compound	case	functional	remark	result
In-Zn-O in the amorphous phase (In:Zn at. ratio 5:1)	In atom (bonded to 5 O at 2.06 to 2.25 Å), defect-free, quenched sample 7	r2SCAN	such values missed their lab check, which had only other elements; a learned potential made the glass	QCC C_Q for In-115 -248 MHz; asymmetry ηQ of the quadrupole coupling tensor 0.89
initially bare Rh(100), after adsorbing 10.5 N per nm²	removal of one surface atom as Rh(g), 1.15 nm² cell	rev-vdW-DF2//r²SCAN+rVV10	not checked against measurements; a rebuilt layer, which a real surface needn't reach; an upper bound; r2SCAN+rVV10's magnetism here may be an artefact	removal energy of the most easily removed site found, with surface species providing any ligands 7.03 eV
SiHCH3* dissociation into CH3* and SiH* on the Si/Ti-terminated Ti5Si3(0001) surface	-	rev-vdW-DF2	this method missed its lab check; the program warned about an electronic state; the barrier may be too low, as DFT didn't follow the whole path	forward activation barrier from the adsorbed reactant 1.06 eV
amorphous In-Ga-Zn oxide (In:Ga:Zn = 2:1:2)	O atom (bonded to 2 In, 1 Ga and 1 Zn; 3.80 Å from the defect) at an O vacancy with one H 2.9 Å away (charge -1; as H on metal; the missing O was bonded to 2 Ga and 1 Zn; the metals nearest to the vacant site are In at 2.1 Å, In at 2.1 Å, Zn at 2.2 Å, Zn at 3.3 Å and Ga at 3.4 Å)	HSE06 on r²SCAN geometries	such values missed their lab check; a learned potential made the glass; it may ionize in a larger cell; metals trap two of the electrons, and in HSE06 such forms are almost never as stable as charge +1; includes a lasting rearrangement of the glass	C_Q (e²qQ/h) of ¹⁷O -1.16 MHz